DFT results

Q: What does PBEsol give for CuHf2V3 (R-3m, No. 166)?
A: The theoretical band gap is 0.00 eV.

Q: What does HSE06 give for C2GeSi4 (R3m, No. 160) (+1.5% equibiaxial strain in (0001))?
A: The volume is 14.6 Å³ per atom.

Q: What does PBEsol give for MnIrZn4 (C2/m) (+1.5% uniaxial strain along [100], other dimensions held)?
A: The net magnetic moment is 0.00 μB per atom.

Q: What does optB88-vdW give for C2H9N4O4Bi (Cc, No. 9)?
A: The mean electron effective mass is 2.26 electron masses.

Task: estimate the AM05 result for CrPd6Zn (P4/mmm, No. 123) (↑↑↓).
Answer: theoretical band gap 0.00 eV

Q: What does r2SCAN give for MnO6Sr2U (Fm-3m, No. 225)?
A: The volume is 13.8 Å³ per atom.

Task: estimate the WC result for AuC2Hf4Hg (P-6m2, No. 187).
Answer: density of states within about 0.2 eV of the Fermi level 0.522 states/eV per atom

Task: estimate the TM result for MoCo2Al (Fm-3m).
Answer: net magnetic moment 0.73 μB per atom

Q: What does PBEsol give for Ta2Co3NiSi4 (C222) (on the lattice of Hf2Co3NiSi4)?
A: The bulk modulus is 185 GPa.

Q: What does r2SCAN give for Al4Co2CuRu (I4/mmm, No. 139)?
A: The lattice constant a is 3.945 Å, the lattice constant c is 12.51 Å, the density is 6.659 g/cm³, the mean distance to the nearest neighbour is 2.455 Å, the shortest distance from Co to its first shell of neighbours is 2.411 Å and the longest distance from Co to its first shell of neighbours is 2.491 Å.

Q: What does PET-OMat-S (machine-learned potential) give for Al6Eu2Ge6Y (P-31m, No. 162)?
A: The bulk modulus is 64 GPa.

Q: What does PBEsol give for CoPdTi4 (P4/mmm, No. 123)?
A: The density of states within about 0.2 eV of the Fermi level is 0.782 states/eV per atom, the spin polarisation near the Fermi level is 2.93 %, the shear modulus (Hill average) is 58.79 GPa, the Young's modulus (Hill average) is 156.8 GPa, the elastic constant C11 is 236.4 GPa and the elastic constant C12 is 102.5 GPa.